With TASK, we obtain for V_O with added H near the a-Hf0.5Zr0.5O2/a-SiO2 interface (1.2 Å into the amorphous Hf0.5Zr0.5O2 from interface 1) (remark: one site in one model; shallow levels aren't counted; the passivant doesn't stay bonded at the defect; includes a wider rearrangement of the stack) a stable charge state at the a-Hf0.5Zr0.5O2 VBM of 3 e and an equilibrium charge state at E_F = E_C in a-Hf0.5Zr0.5O2 of 1 e.